Within DFT-PBEsol, Mo₃Rh in Pm-3n, No. 223 is found to have a mean atomic volume of 15.0 Å3/atom.
Ca₄Sn₂SeS₇ in Pm, No. 6 was studied in r²SCAN+SOC, where its mean atomic volume equals 23.3 Å3/atom.
In₄Al₂N₅P in P3m1, No. 156 was studied in r²SCAN+SOC, where its mean atomic volume equals 15.4 Å3/atom.
Within hybrid DFT (HSE06), Li₃AgBr₃I in Cm, No. 8 is found to have a mean atomic volume of 28.2 Å3/atom.
Within hybrid DFT (HSE06), BaRh2GeP in I4mm is found to have a mean atomic volume of 20.6 Å3/atom.
Mg₂AlSn in I4/mmm, No. 139 was studied in PET-MAD-S 1.6 (machine-learned potential), where its mean atomic volume equals 20.7 Å3/atom.
Pt₅AlGa in P4/mmm, No. 123 was studied in r²SCAN+SOC, where its mean atomic volume equals 15.6 Å3/atom.
WRuCoPd in Pmmm, No. 47 was studied in DFT (r2SCAN), where its mean atomic volume equals 13.6 Å3/atom.